1. Tl2RuCl6 [I4/mmm]: r2SCAN+rVV10 mean spins with what they induce (Ru) 2 μB